DFT results

[ωB97M-V/SMD//B3LYP-D4] Si nitride Si-N scission by HF (Si(OH)3-NHSiH3 cluster, aqueous phase), 1 further explicit water, etchant at 1 mol/L, associative path (remark: this method missed its lab check): electronic energy of the reactant complex relative to the separated reactants = -24.5 kJ/mol, electronic energy of the first transition state relative to the separated reactants (Si-F forms) = -0.3 kJ/mol, electronic energy of the intermediate relative to the separated reactants (adduct) = -80.3 kJ/mol, electronic energy of the second transition state relative to the separated reactants (Si-N breaks) = -62.4 kJ/mol, electronic energy of the product complex relative to the separated reactants = -81.1 kJ/mol
[r2SCAN+rVV10] Pb adatom on a free-standing 1T-PtSe2 monolayer containing a single top-layer Se vacancy, initial adsorption site, atom arriving from below (remark: this method missed its lab check): height above the sheet's mid-plane = -2.78 Å
[optB86b-vdW on r2SCAN geometries] AlSc (Pm-3m), Nb_Al (remark: not checked against measurements): solution energy (against bulk Nb and bulk Al) = 0.35 eV
[r2SCAN ΔSCF on r2SCAN+rVV10 geometries] amorphous HfO2 surface with OH at an areal density of 6.7 nm⁻², surface O atom (bonded to Hf, and to Hf of the adsorbate; 0.1 Å below the adsorbate-free surface's top heavy atom) beside the adsorbed product of the step O-H* + O-Hf(C5H5)(NMe2)2* → (O)2Hf(C5H5)(NMe2)* + HNMe2 (earlier: HfCp(NMe2)3 binds at O-H and loses NMe2 as HNMe2), θ = 0.84 nm⁻² (remark: its lab check passed, but had no case like this; one small patch, and a learned potential made the glass; the product may have lower forms): core-level O 1s binding energy (from the vacuum level of the adsorbate-free surface, calibrated to one measured line) = 533.97 eV, core-level O 1s binding-energy shift (relative to the substrate's own line) = -0.38 eV, initial-state part of the O 1s shift (relative to the substrate's own line) = -0.47 eV, final-state (screening) part of the O 1s shift (relative to the substrate's own line) = 0.09 eV